r²SCAN run on amorphous oxide with a metal composition of In:Ga:Zn = 3:1:2, Zn atom (bonded to 4 O; 3.93 Å from the defect) at interstitial H (charge +1; as a hydroxyl; nearest metals In at 2.4 Å, In at 2.4 Å, Ga at 2.4 Å, Zn at 2.6 Å and Zn at 3.2 Å) (remark: such values missed their lab check; a learned potential made the glass) finished: quadrupole coupling C_Q of ⁶⁷Zn = -16.1 MHz, field-gradient asymmetry η = 0.56
B2GP-PLYP-D3(BJ)//ωB97X-D3(BJ) run on the gas-phase dissociative ionization e⁻ + TaF4(NiPr2) → TaF4 + NiPr2⁺ (rearranged) + 2 e⁻ (remark: not checked against measurements) finished: thermochemical threshold energy at 0 K = 8.58 eV
r²SCAN run on non-crystalline In-Zn oxide of metal composition In:Zn = 1:5, O atom (bonded to 3 In and 1 Zn; 3.78 Å from the defect) at interstitial H (charge +1; as a hydroxyl; nearest metals Zn at 2.4 Å, Zn at 2.5 Å, Zn at 2.5 Å, Zn at 2.6 Å and Zn at 2.6 Å) (remark: such values missed their lab check; a learned potential made the glass; includes a lasting rearrangement of the glass; the sign means little, as η is near 1) finished: quadrupole coupling C_Q of ¹⁷O = -2.55 MHz, field-gradient asymmetry η = 0.97
B3LYP-D4/C-PCM run on second intermediate in the aqueous oxidation of the Si-Si bond of SiH3-SiH3 (a cluster model of silicon) by HO2⁻, no further explicit waters, etchant at 1 mol/L, multistep oxidation; at this point: adduct finished: Si-Si distance (bond to the leaving group) = 2.371 Å, Si-O distance (new bond) = 1.879 Å, angle between the new bond and the bond to the leaving group = 86 degrees